Computed values

sphalerite ZnTe, biaxial ε_∥ = +0.8%, (001) plane by PBE+D3(BJ) -> energy relative to the unstrained cell 0.466 meV/atom, mean in-plane stress, positive in tension 0.595 GPa
ordered InP0.5As0.5 (#115) by PET-MAD-S 1.6+D3(BJ) (machine-learned potential) -> volume 26.7 Å³/atom